crystal & symmetry & case & functional & remark & overall reaction energy per atom removed [eV] \\
\hline
bulk ZrF4 & C2/c & etch reaction ZrF4(s) + HBr(g) → ZrF3Br(g) + HF(g) & rev-vdW-DF2//r2SCAN+rVV10 & only r2SCAN+rVV10 has a lab check's verdict & 2.12 \\
bulk GaF3 & R-3c & etch reaction GaF3(s) + 2 Hacac(g) → GaF(acac)2(g) + 2 HF(g) & RPBE//r2SCAN+rVV10 & only r2SCAN+rVV10 has a lab check's verdict & 0.69 \\
chlorinated monoclinic HfO2(-111), with 9.2 Cl per nm² & - & reaction Hf* + 4 Cl* + en(g) → Hf vacancy + HfCl4(en)(g) (en = ethylenediamine) at a top Hf atom (originally bonded to 4 O and 3 Cl), 1.31 nm² cell & RPBE//r2SCAN+rVV10 & not checked against measurements; includes the strain of a crowded layer; may include a rearrangement of the surface & -3.64 \\
glassy AlF$_{3}$ & - & reaction Al* + 3 F* + 3 HCOOH(g) → Al vacancy + Al(HCOO)3(g) + 3 HF(g) at a top Al atom (originally bonded to 5 F), simulation cell with a 1.39 nm² cross-section parallel to the surface & RPBE//r2SCAN+rVV10 & r2SCAN+rVV10 missed its lab check on which materials etch; one site of one small amorphous model & 2.81 \\
HfF$_{4}$ bulk & C2/c & etch reaction HfF4(s) + pyridine(g) → HfF4(py)(g) (py = pyridine) & ωB97M-V//r2SCAN+rVV10 & only r2SCAN+rVV10 has a lab check's verdict & 1.58 \\
NiCl$_{2}$ bulk & R-3m & etch reaction NiCl2(s) + DME(g) → NiCl2(DME)(g) (DME = 1,2-dimethoxyethane) & ωB97M-V//r2SCAN+rVV10 & only r2SCAN+rVV10 has a lab check's verdict & 1.09 \\
fluorinated (0001)-oriented alpha-phase Al$_{2}$O$_{3}$, fluorine areal density 10.2×10¹⁴ cm⁻² & - & reaction Al* + 3 F* + 2 SiI4(g) → Al vacancy + AlFI2(g) + 2 SiFI3(g) at a top Al atom (originally bonded to 3 F and 3 O), surface: rebuilt, cell area: 1.37 nm² & ωB97M-V//r2SCAN+rVV10 & r2SCAN+rVV10 missed its lab check on which materials etch; the starting site has a lower form; the surface has many rebuilt forms, and lower ones may exist & 4.08 \\
MgF$_{2}$ bulk & P42/mnm & etch reaction MgF2(s) + Hacac(g) → MgF(acac)(g) + HF(g) & ωB97M-V//r2SCAN+rVV10 & only r2SCAN+rVV10 has a lab check's verdict & 3.28 \\
F-terminated bixbyite In$_{2}$O$_{3}$(111) (3.4 F nm⁻²) & - & reaction In* + 3 F* + SiBr4(g) → In vacancy + InF2Br(g) + SiFBr3(g) at a top In atom (originally bonded to 3 O and 3 F), simulation cell with a 1.78 nm² cross-section parallel to the surface & RPBE//r2SCAN+rVV10 & r2SCAN+rVV10 missed its lab check on which materials etch & 2.59 \\
LaF$_{3}$(0001) & - & reaction La* + 3 F* + 3 H(Me2amd)(g) → La vacancy + La(Me2amd)3(g) + 3 HF(g) (Me2amd = N,N'-dimethylacetamidinate) at a top La atom (originally bonded to 9 F), simulation cell with a 1.33 nm² cross-section parallel to the surface & ωB97M-V//r2SCAN+rVV10 & r2SCAN+rVV10 missed its lab check on which materials etch & 8.17 \\
InF$_{3}$(01$\bar{1}$2) & - & reaction In* + 3 F* + 3 H2(g) → In vacancy + InH3(g) + 3 HF(g) at a top In atom (originally bonded to 6 F), simulation cell with a 1.17 nm² cross-section parallel to the surface & ωB97M-V//r2SCAN+rVV10 & r2SCAN+rVV10 missed its lab check on which materials etch & 5.86 \\
ZnF$_{2}$(110) & - & reaction Zn* + 2 F* + SiI4(g) → Zn vacancy + ZnFI(g) + SiFI3(g) at a top Zn atom (originally bonded to 5 F), simulation cell with a 1.65 nm² cross-section parallel to the surface & HSE06-D3(BJ)//r2SCAN+rVV10 & r2SCAN+rVV10 missed its lab check on which materials etch & 2.18 \\
glassy AlOF & - & reaction Al* + 3 F* + 3 Ga(NMe2)3(g) → Al vacancy + Al(NMe2)3(g) + 3 GaF(NMe2)2(g) at a top Al atom (originally bonded to 4 F and 2 O), surface: rebuilt, cell area: 1.39 nm² & RPBE//r2SCAN+rVV10 & r2SCAN+rVV10 missed its lab check on which materials etch; one site of one small amorphous model & 3.70 \\
ZrF$_{4}$ bulk & C2/c & etch reaction ZrF4(s) + 2 CO(g) → ZrF4(CO)2(g) & rev-vdW-DF2//r2SCAN+rVV10 & only r2SCAN+rVV10 has a lab check's verdict & 1.41 \\
bulk CdF2 & Fm-3m & etch reaction CdF2(s) + 2 Hhfac(g) → Cd(hfac)2(g) + 2 HF(g) & rev-vdW-DF2//r2SCAN+rVV10 & only r2SCAN+rVV10 has a lab check's verdict & 1.67 \\
MgCl$_{2}$(10$\bar{1}$4) & - & reaction Mg* + 2 Cl* + 2 HBr(g) → Mg vacancy + MgBr2(g) + 2 HCl(g) at a top Mg atom (originally bonded to 5 Cl), simulation cell with a 1.56 nm² cross-section parallel to the surface & rev-vdW-DF2//r2SCAN+rVV10 & r2SCAN+rVV10 missed its lab check on which materials etch & 2.91 \\
surface-fluorinated monoclinic ZrO$_{2}$($\bar{1}$11) (F coverage: 18.0 atoms/nm²) & - & reaction Zr* + 4 F* + 4 Hhfac(g) → Zr vacancy + Zr(hfac)4(g) + 4 HF(g) at a top Zr atom (originally bonded to already come out onto the surface, 6.4 Å from its site, and has 6 F), surface: rebuilt, cell area: 1.33 nm² & ωB97M-V//r2SCAN+rVV10 & r2SCAN+rVV10 missed its lab check on which materials etch; the surface has many rebuilt forms, and lower ones may exist; the surface is metastable, as it has a lower form & 1.74 \\
clean (100) surface of CoO & - & reaction Co* + 2 Hacac(g) → Co vacancy holding 2 H + Co(acac)2(g) at a top Co atom (originally bonded to 5 O), simulation cell with a 1.42 nm² cross-section parallel to the surface & rev-vdW-DF2//r2SCAN+rVV10 & r2SCAN+rVV10 missed its lab check on which materials etch; a structure isn't fully relaxed; another spin state is close in energy; its electronic state is in doubt & -0.89 \\
clean bixbyite Y$_{2}$O$_{3}$(111) & - & reaction Y* + 3 HCl(g) + PMe3(g) → Y vacancy holding 3 H + YCl3(PMe3)(g) at a top Y atom (originally bonded to 5 O), simulation cell with a 1.94 nm² cross-section parallel to the surface & ωB97M-V//r2SCAN+rVV10 & not checked against measurements & -1.50 \\
bulk ZnCl2 & Pna21 & etch reaction ZnCl2(s) + 2 THF(g) → ZnCl2(THF)2(g) & HSE06-D3(BJ)//r2SCAN+rVV10 & only r2SCAN+rVV10 has a lab check's verdict & 0.11 \\
bare (110) surface of rutile TiO$_{2}$ & - & reaction Ti* + 4 CF3COOH(g) → Ti vacancy holding 4 H + Ti(CF3COO)4(g) at a top Ti atom (originally bonded to 5 O), simulation cell with a 1.15 nm² cross-section parallel to the surface & r2SCAN+rVV10 & this method missed its lab check on which materials etch; sensitive to the slab's thickness & -1.12 \\
fluorinated beta-Ga$_{2}$O$_{3}$(010), 11.6 F/nm² & - & reaction Ga* + 3 F* + CH3OH(g) → Ga vacancy + GaF2(OCH3)(g) + HF(g) at a top Ga atom (originally bonded to 3 F and 2 O), simulation cell with a 1.37 nm² cross-section parallel to the surface & rev-vdW-DF2//r2SCAN+rVV10 & r2SCAN+rVV10 missed its lab check on which materials etch; the surface is metastable, as it has a lower form & 4.16 \\
LiF(100) & - & reaction Li* + F* + Al(CH3)3(g) → Li vacancy + Li(CH3)(g) + AlF(CH3)2(g) at a top Li atom (originally bonded to 5 F), simulation cell with a 1.18 nm² cross-section parallel to the surface & rev-vdW-DF2//r2SCAN+rVV10 & r2SCAN+rVV10 missed its lab check on which materials etch & 4.31 \\
NiF2(110) & - & reaction Ni* + 2 F* + Hhfac(g) → Ni vacancy + NiF(hfac)(g) + HF(g) at a top Ni atom (originally bonded to 5 F), 1.20 nm² cell & rev-vdW-DF2//r2SCAN+rVV10 & r2SCAN+rVV10 missed its lab check on which materials etch & 3.45 \\
SnF$_{4}$(001) & - & reaction Sn* + 4 F* + Hacac(g) → Sn vacancy + SnF3(acac)(g) + HF(g) at a top Sn atom (originally bonded to 6 F), simulation cell with a 1.65 nm² cross-section parallel to the surface & r2SCAN+rVV10 & this method missed its lab check on which materials etch & 4.05 \\
BaF$_{2}$(111) & - & reaction Ba* + 2 F* + Sn(acac)2(g) → Ba vacancy + BaF(acac)(g) + SnF(acac)(g) at a top Ba atom (originally bonded to 7 F), simulation cell with a 1.48 nm² cross-section parallel to the surface & HSE06-D3(BJ)//r2SCAN+rVV10 & r2SCAN+rVV10 missed its lab check on which materials etch & 5.33 \\
fluorinated rutile SnO$_{2}$(110) slab with 9.3 surface F per nm² & - & reaction Sn* + 4 F* + Sn(acac)2(g) → Sn vacancy + SnF3(acac)(g) + SnF(acac)(g) at a top Sn atom (originally bonded to 5 O and 1 F), simulation cell with a 1.29 nm² cross-section parallel to the surface & HSE06-D3(BJ)//r2SCAN+rVV10 & r2SCAN+rVV10 missed its lab check on which materials etch; sensitive to the slab's thickness & 5.04 \\
fluorinated wurtzite ZnO(10-10), with 11.9 F per nm² & - & reaction Zn* + 2 F* + 2 CH4(g) → Zn vacancy + Zn(CH3)2(g) + 2 HF(g) at a top Zn atom (originally bonded to 4 F and 1 O), 1.34 nm² cell & HSE06-D3(BJ)//r2SCAN+rVV10 & r2SCAN+rVV10 missed its lab check on which materials etch; the surface is metastable, as it has a lower form & 4.21 \\
Cu bulk crystal & Fm-3m & etch reaction Cu(s) + 2 HCl(g) + NH3(g) → CuCl2(NH3)(g) + H2(g) & r2SCAN+rVV10 & - & 0.16 \\
bulk CuCl2 & C2/m & etch reaction CuCl2(s) + THF(g) → CuCl2(THF)(g) & RPBE//r2SCAN+rVV10 & only r2SCAN+rVV10 has a lab check's verdict & 0.18 \\
LaCl$_{3}$(10$\bar{1}$0) & - & reaction La* + 3 Cl* + 2 NH3(g) → La vacancy + LaCl3(NH3)2(g) at a top La atom (originally bonded to 8 Cl), simulation cell with a 1.96 nm² cross-section parallel to the surface & rev-vdW-DF2//r2SCAN+rVV10 & not checked against measurements & 2.34 \\